## monoclinic BaCuSi2As3 (P21/m)
r2SCAN+rVV10 results
net magnetic moment μ: 0.00 Bohr magnetons per atom

## orthorhombic La(CO3)(OH) (P212121)
r2SCAN+rVV10 results
net magnetic moment μ: 0.00 Bohr magnetons per atom

## tetragonal La3MgO4N (P4/mmm)
hybrid DFT (HSE06) results
net magnetic moment μ: 0.00 Bohr magnetons per atom

## orthorhombic PtSnS (Pca21)
r2SCAN+rVV10 results
net magnetic moment μ: 0.00 Bohr magnetons per atom

## rhombohedral SbAsI6 (R3)
r2SCAN+rVV10 results
net magnetic moment μ: 0.00 Bohr magnetons per atom

## rhombohedral KYS2 (R-3m)
DFT (r2SCAN) results
net magnetic moment μ: 0.00 Bohr magnetons per atom

## orthorhombic BaCuSbSe3 (Ama2)
DFT (r2SCAN) results
net magnetic moment μ: 0.00 Bohr magnetons per atom

## GaAlBr4 (I-42m)
r2SCAN+D4 results
net magnetic moment μ: 0.00 Bohr magnetons per atom

## orthorhombic Ca2Sn
r2SCAN+rVV10 results
net magnetic moment μ: 0.00 Bohr magnetons per atom

## Hg3SbS4Cl (R3)
r2SCAN+rVV10 results
net magnetic moment μ: 0.00 Bohr magnetons per atom

## Li3MgPd2Ge2 (R3m)
DFT (r2SCAN) results
net magnetic moment μ: 0.00 Bohr magnetons per atom

## orthorhombic Pa2Os3Al9 (Cmcm)
DFT (r2SCAN) results
net magnetic moment μ: 0.00 Bohr magnetons per atom

## orthorhombic Ba3N4 (Immm)
r2SCAN+rVV10 results
net magnetic moment μ: 0.03 Bohr magnetons per atom

## rhombohedral K2SnGeH6 (R3m)
r2SCAN+rVV10 results
net magnetic moment μ: 0.00 Bohr magnetons per atom

## BaPdBi (P213)
DFT (r2SCAN) results
net magnetic moment μ: 0.00 Bohr magnetons per atom

## orthorhombic NbO2Br (Ama2)
r2SCAN+D4 results
net magnetic moment μ: 0.00 Bohr magnetons per atom

## tetragonal Hf2Nb5Pt (P4/mmm)
DFT (r2SCAN) results
net magnetic moment μ: 0.00 Bohr magnetons per atom

## orthorhombic CdSnO3 (Pnma)
DFT (r2SCAN) results
net magnetic moment μ: 0.00 Bohr magnetons per atom

## Ba2ZnF6 (Fm-3m)
hybrid DFT (HSE06) results
net magnetic moment μ: 0.00 Bohr magnetons per atom

## Ba3HfSb2O9 (P3m1)
DFT (r2SCAN) results
net magnetic moment μ: 0.00 Bohr magnetons per atom

## triclinic NbWO5(OH) (P1)
DFT (r2SCAN) results
net magnetic moment μ: 0.00 Bohr magnetons per atom

## Ni2IrZnN (P4/mmm)
DFT (r2SCAN) results
net magnetic moment μ: 0.00 Bohr magnetons per atom

## rhombohedral Ba5SrC12O12N12 (R3)
r2SCAN+rVV10 results
net magnetic moment μ: 0.00 Bohr magnetons per atom

## TiNb2 (Cmcm)
DFT (r2SCAN) results
net magnetic moment μ: 0.23 Bohr magnetons per atom

## trigonal LiCu5I6 (P3m1)
r2SCAN+D4 results
net magnetic moment μ: 0.00 Bohr magnetons per atom

## orthorhombic Pb2TiO4 (Imm2)
r2SCAN+rVV10 results
net magnetic moment μ: 0.00 Bohr magnetons per atom

## tetragonal Hg2CdSe2I2 (P-4m2)
r2SCAN+rVV10 results
net magnetic moment μ: 0.00 Bohr magnetons per atom

## Nb5B8Cl2 (Immm)
r2SCAN+rVV10 results
net magnetic moment μ: 0.00 Bohr magnetons per atom

## tetragonal BaCu6P2 (I4/mmm)
r2SCAN+rVV10 results
net magnetic moment μ: 0.00 Bohr magnetons per atom

## trigonal Ca3HgO4 (P-3m1)
r2SCAN+rVV10 results
net magnetic moment μ: 0.00 Bohr magnetons per atom

## tetragonal Li2InPb (P4/mmm)
DFT (PBEsol) results
net magnetic moment μ: 0.00 Bohr magnetons per atom

## monoclinic Li3S2 (P21/c)
DFT (r2SCAN) results
net magnetic moment μ: 0.00 Bohr magnetons per atom